Relaxed structures from a DFT study of the etch step *Ga + *NH2 + HCl(g) → *Ga-Cl + NH3(g) (HCl turning NH2 into NH3; once the site has reacted with 2 HCl) on bare GaN(10-10)

They can include metastable forms, forms that only their symmetry keeps from distorting, and reference structures, such as a clean host or a free molecule. Many lattices were held, and may come from another functional. Learned potentials proposed many of the starting structures, and made any amorphous part.

A slab (3 Cl, 48 Ga and 47 N atoms), relaxed in r2SCAN+rVV10 with the first 48 atoms held:
98
Lattice="10.8451 0 0 -4.9375 9.0948 0 0 0 25" pbc="T T F"
N 8.517 0.959 6
N 0.464 2.475 6
N 3.256 3.991 6
N 6.048 5.507 6
N -2.005 7.022 6
N 0.787 8.538 6
Ga 1.319 0.9 6.248
Ga 4.111 2.416 6.248
Ga 6.903 3.932 6.249
Ga -1.15 5.448 6.248
Ga 1.642 6.963 6.248
Ga 4.434 8.479 6.248
Ga 6.825 0.746 6.797
Ga -1.228 2.262 6.797
Ga 1.564 3.777 6.797
Ga 4.356 5.293 6.797
Ga -3.697 6.809 6.797
Ga -0.904 8.325 6.797
N 3.105 0.939 6.881
N 5.897 2.455 6.882
N -2.155 3.97 6.882
N 0.637 5.486 6.881
N 3.429 7.002 6.881
N -4.624 8.518 6.881
N 7.118 0.207 8.729
N -0.935 1.723 8.729
N 1.857 3.238 8.729
N 4.649 4.754 8.729
N -3.404 6.27 8.729
N -0.612 7.786 8.729
Ga -0.011 0.02 8.779
Ga 2.781 1.536 8.779
Ga 5.574 3.052 8.779
Ga -2.48 4.567 8.779
Ga 0.313 6.083 8.779
Ga 3.105 7.599 8.779
N 1.699 0.199 9.649
Ga 8.215 1.515 9.622
N 4.491 1.715 9.649
Ga 0.163 3.03 9.622
N 7.283 3.232 9.65
Ga 2.955 4.546 9.622
N -0.77 4.747 9.649
Ga 5.747 6.062 9.622
N 2.023 6.262 9.649
Ga -2.306 7.577 9.622
N 4.815 7.778 9.649
Ga 0.486 9.093 9.622
Ga 1.391 0.763 11.501
N 8.523 0.947 11.464
Ga 4.196 2.266 11.504
N 0.448 2.466 11.493
Ga 6.956 3.795 11.489
N 3.259 3.978 11.484
Ga -1.08 5.322 11.493
N 6.066 5.535 11.494
Ga 1.726 6.852 11.489
N -1.995 7.043 11.504
Ga 4.506 8.328 11.505
N 0.754 8.539 11.48
Ga 1.539 3.809 12.333
N 8.673 3.981 12.341
Ga 6.8 0.775 12.352
N 3.07 0.952 12.429
Ga 9.568 2.273 12.375
N 5.878 2.487 12.389
Ga 4.351 5.324 12.356
N 0.636 5.514 12.35
Ga -3.672 6.851 12.424
N 3.42 7.017 12.394
N -4.627 8.564 12.443
Ga -0.913 8.337 12.478
N 7.122 0.171 14.129
Ga 2.919 1.629 14.238
Ga 8.295 4.431 14.207
N 4.683 4.723 14.243
Ga 0.444 6.089 14.218
N 9.854 1.739 14.322
Ga 5.611 3.003 14.34
N 1.82 3.234 14.255
N -3.365 6.223 14.27
Ga 3.099 7.581 14.328
Ga 5.725 9.089 14.258
N -0.551 7.773 14.35
Ga 0.012 3.252 14.904
Ga 2.911 4.68 14.891
Ga 5.704 6.191 14.91
N -0.845 4.887 15.018
Ga 5.455 0.125 15.14
Ga 8.03 1.541 15.134
N 4.502 1.724 15.146
N 7.279 3.219 15.147
N 2.051 6.243 15.141
N 4.801 7.754 15.138
Ga -1.884 6.815 15.368
Cl 1.642 0.297 15.651
Cl 6.968 0.405 17.027
Cl -2.071 6.904 17.496

A slab (3 Cl, 48 Ga and 47 N atoms), relaxed in r2SCAN+rVV10 with the first 48 atoms held:
98
Lattice="10.8451 0 0 -4.9375 9.0948 0 0 0 25" pbc="T T F"
N 8.517 0.959 6
N 0.464 2.475 6
N 3.256 3.991 6
N 6.048 5.507 6
N -2.005 7.022 6
N 0.787 8.538 6
Ga 1.319 0.9 6.248
Ga 4.111 2.416 6.248
Ga 6.903 3.932 6.249
Ga -1.15 5.448 6.248
Ga 1.642 6.963 6.248
Ga 4.434 8.479 6.248
Ga 6.825 0.746 6.797
Ga -1.228 2.262 6.797
Ga 1.564 3.777 6.797
Ga 4.356 5.293 6.797
Ga -3.697 6.809 6.797
Ga -0.904 8.325 6.797
N 3.105 0.939 6.881
N 5.897 2.455 6.882
N -2.155 3.97 6.882
N 0.637 5.486 6.881
N 3.429 7.002 6.881
N -4.624 8.518 6.881
N 7.118 0.207 8.729
N -0.935 1.723 8.729
N 1.857 3.238 8.729
N 4.649 4.754 8.729
N -3.404 6.27 8.729
N -0.612 7.786 8.729
Ga -0.011 0.02 8.779
Ga 2.781 1.536 8.779
Ga 5.574 3.052 8.779
Ga -2.48 4.567 8.779
Ga 0.313 6.083 8.779
Ga 3.105 7.599 8.779
N 1.699 0.199 9.649
Ga 8.215 1.515 9.622
N 4.491 1.715 9.649
Ga 0.163 3.03 9.622
N 7.283 3.232 9.65
Ga 2.955 4.546 9.622
N -0.77 4.747 9.649
Ga 5.747 6.062 9.622
N 2.023 6.262 9.649
Ga -2.306 7.577 9.622
N 4.815 7.778 9.649
Ga 0.486 9.093 9.622
Ga 1.394 0.765 11.494
N 8.508 0.948 11.482
Ga 4.202 2.27 11.501
N 0.462 2.474 11.48
Ga 6.963 3.791 11.498
N 3.263 3.984 11.484
Ga -1.077 5.322 11.499
N 6.057 5.524 11.486
Ga 1.722 6.843 11.503
N -1.997 7.038 11.489
Ga 4.495 8.331 11.5
N 0.762 8.539 11.495
Ga 9.584 2.293 12.335
Ga 1.54 3.828 12.335
Ga 6.787 0.759 12.399
N 3.075 0.945 12.408
N 5.884 2.48 12.396
N 8.671 3.992 12.365
Ga 4.348 5.332 12.361
N 0.625 5.524 12.376
Ga -3.677 6.837 12.395
N 3.417 7.03 12.41
N -4.622 8.551 12.418
Ga -0.917 8.328 12.466
N 7.106 0.172 14.243
Ga 2.959 1.636 14.204
N 9.911 1.714 14.25
N 1.854 3.21 14.23
N 4.691 4.721 14.245
N -3.381 6.24 14.243
Ga 5.724 9.05 14.218
Ga 5.609 3 14.34
Ga 8.345 4.483 14.265
Ga 0.385 6.079 14.288
N -0.6 7.778 14.33
Ga 3.09 7.57 14.365
Ga 8.102 1.617 14.923
Ga 0.063 3.212 14.879
Ga 2.914 4.661 14.886
Ga 5.698 6.184 14.918
N -0.799 4.801 15.05
N 4.508 1.732 15.142
N 7.293 3.22 15.141
N 2.047 6.215 15.115
N 4.804 7.754 15.154
Ga 5.394 0.085 15.267
Ga -2.051 7.087 15.34
Cl 1.654 0.288 15.642
Cl 1.031 8.663 17.291
Cl -2.372 6.719 17.416
